Q: What does DFT-PBEsol give for Pt2CsFr3H4 (space group Amm2) (-1.5% biaxial strain in the (100) plane)?
A: The lowest optical-branch frequency at the BZ center (negative for an imaginary mode) is 14.45 1/cm.

Q: What does PET-MAD-S 1.6 (machine-learned potential) give for PbGeSe2 (space group P4/nmm)?
A: The heat of formation is -0.4 eV/atom.

Q: What does PET-MAD-S 1.6 (machine-learned potential) give for CsKYInCl6 (space group R3)?
A: The shear modulus (VRH average) is 5.71 GPa, the isotropic Young's modulus in the Voigt–Reuss–Hill (VRH) scheme is 15.32 GPa, the elastic modulus C11 is 28.72 GPa, the elastic modulus C12 is 15.17 GPa, the elastic modulus C13 is 11.14 GPa and the elastic modulus C33 is 18.72 GPa.

Q: What does DFT-PBEsol give for ZrY2As3 (space group I4/mmm)?
A: The cell volume per atom is 22 Å³ per atom.

Task: estimate the PET-OMat-S (machine-learned potential) result for Ga4Ag4Sc3Zr (space group C2/m).
Answer: cell volume per atom 19 Å³ per atom

Task: estimate the OFR2 result for ζ′-SnAu5.
Answer: average DOS within approximately ±0.2 eV of the Fermi level 0.274 states/eV per atom

Q: What does DFT (r2SCAN) give for ZrScS (space group P4/nmm) (remark: doubtful: the cell may not be fully relaxed)?
A: The ρ_0λ along c is 56.88 10⁻¹⁶ Ω m².

Task: estimate the DFT (r2SCAN) result for WTaS2Te2 (space group P3m1) (remark: doubtful: it includes the strain energy of another functional's geometry).
Answer: heat of formation -0.6 eV/atom

Task: estimate the TASK result for BVO4 (space group I41/amd) (on the lattice of BTaO4).
Answer: theoretical band gap 1.1 eV

Q: What does r²SCAN+D3(BJ) give for PtV2S4Se2 (space group C2/m)?
A: The magnetic moment is 0.2 Bohr magnetons per atom.

Q: What does DFT-PBEsol give for ZnCd2BeTe4 (space group R3m)?
A: The elastic modulus C13 is 30.60 GPa, the elastic modulus C33 is 91.98 GPa, the elastic modulus C44 is 16.30 GPa, the ν_VRH is 0.321, the polycrystalline longitudinal sound velocity is 3.532 km s⁻¹ and the transverse acoustic velocity v_T in polycrystalline form is 1.815 km s⁻¹.

Q: What does DFT-PBEsol give for IrHf2Si2 (space group Immm)?
A: The cell volume per atom is 16 Å³ per atom.

Q: What does DFT-PBEsol give for SnZn2Se4 (space group P-42m)?
A: The CBM effective mass is 0.09 m_0.

Q: What does r²SCAN+D3(BJ) give for NbTiHfSe6 (space group R3)?
A: The cell volume per atom is 23 Å³ per atom.

Q: What does HSE12s give for CrMo2VO6 (space group R3)?
A: The cell volume per atom is 10 Å³ per atom.

Task: estimate the hybrid DFT (HSE06) result for Sn2Se (space group P63/mmc).
Answer: cell volume per atom 26 Å³ per atom

Q: What does hybrid DFT (HSE06) give for ZnCr2B (space group P63/mmc)?
A: The cell volume per atom is 11 Å³ per atom.

Q: What does PET-OMat-S (machine-learned potential) give for Nb5Si (space group Cmmm)?
A: The cell volume per atom is 17 Å³ per atom.

Task: estimate the hybrid DFT (HSE06) result for TlAgGeSe4 (space group I-4) (on the lattice of AgInGeSe4).
Answer: theoretical lowest direct bandgap 1.145 eV

Task: estimate the DFT (r2SCAN) result for HgZn2Te3 (space group Imm2).
Answer: unit-cell parameter a 4.417 Å, unit-cell parameter b 13.26 Å, c lattice constant 6.279 Å, mass density 6.447 g/cm^3 and average nearest-neighbor distance 2.676 Å

Task: estimate the AK13 result for HgMgS2 (space group R-3m).
Answer: CBM effective mass 0.39 m_0

Q: What does RPA@r²SCAN give for NbVIr2 (space group P4/mmm)?
A: The heat of formation is -0.6 eV/atom.

Q: What does PET-OMAD-S (machine-learned potential) give for RhAl3 (space group Cmcm) (remark: without LO-TO splitting)?
A: The highest Γ-point phonon frequency is 386 1/cm.

Q: What does hybrid DFT (HSE06) give for Cu3Li (space group Pmm2) (on the lattice of PdCu3) (remark: doubtful)?
A: The avg. Fermi velocity v_F is 9.274 10⁵ m/s.